ωB97M-V/SMD//B3LYP-D4 predicts that transition state 1 of aqueous acid hydrolysis by H3O⁺ cleaving the Ge-O bond of Ge(OH)3-OGe(OH)3, modelling GeO2 (2 further explicit waters, etchant at 1 mol/L, associative path; at this point: Ge-O forms) has a Wiberg bond index of the Ge–O bond to the leaving group of 0.72, a partial charge on the central Ge from IAO population analysis of 1.76 e, an IAO-derived partial atomic charge on the O being displaced of -0.93 e and a Ge-O Wiberg bond order (forming bond) of 0.20.
DFT-HSE06 predicts that a (V_N + 2F) defect near the interface of Si2N2O with the Si(001) substrate (z = 0.2 Å into Si, with z = 0 at interface 1) (remark: one site in one model; one charge is only metastable; includes a wider rearrangement of the stack; this method missed its lab check) has a (+1/0) charge transition level above the Si VBM of 1.20 eV and a (0/-1) charge transition level above the Si VBM of 1.51 eV.
PBE0-D3(BJ)//ωB97X-D3(BJ) predicts that the product complex of the gas-phase ligand exchange Ir(hfac)(CO)2 + Al(CH3)3 → Ir(CH3)(CO)2 + Al(hfac)(CH3)2 (singlet; hfac: hexafluoroacetylacetonate) (remark: not checked against measurements) has a H_rel (298 K, separated reactants as zero) of -189.7 kJ mol⁻¹.
RPBE on rescaled r²SCAN geometries gives He migration by the interstitial mechanism in Ti2AlC (P63/mmc) (remark: not checked against measurements) a 3D migration energy barrier Em without zero-point correction of 3.87 eV and a migration energy Em for three-dimensional diffusion including r2SCAN ZPE of 3.93 eV.
RPBE gives diffusion of the pair of substitutional Cu and a vacancy on Si sites in bulk MnP-type NiSi (remark: not checked against measurements) an Em of 1.03 eV.
PBEsol + Landauer transport predicts that the H-decorated Σ13 [001](510) symmetrical tilt boundary in fcc copper (interstitial impurity, 1.02 impurity atoms per nm²) (remark: the same calculation in r2SCAN missed its lab check on pure metals' clean boundaries; may not be converged) has a solute contribution to the specific grain boundary resistance of 0.022 fΩ m², a RA of 0.134 fΩ m², a mean reflection coefficient for electrons of 13.2 % and a Landauer conductance per unit cross-sectional area of 0.9837 ×10¹⁵ S/m².
RPBE on r²SCAN geometries predicts that vacancy-mediated migration of Si in Nb4N3 (No. 139) (substituting for Nb, as a complex with a vacant Nb site) (remark: not checked against measurements; activation energies built on it missed their lab check) has a migration barrier within the (001) plane of 3.72 eV, an upper limit on the migration energy for diffusion in all three dimensions of 3.85 eV and a highest transition-state energy among the impurity hops, referenced to the ground-state impurity–vacancy complex of 2.17 eV.
PBE0-D3(BJ)//ωB97X-D3(BJ) predicts that the gas-phase ion-pair formation e⁻ + Zr(vinyl)(NMe2)3 → Zr(vinyl)(NMe2)2⁺ + NMe2⁻ + e⁻ (remark: not checked against measurements) has a thermochemical threshold at 0 K of 8.56 eV.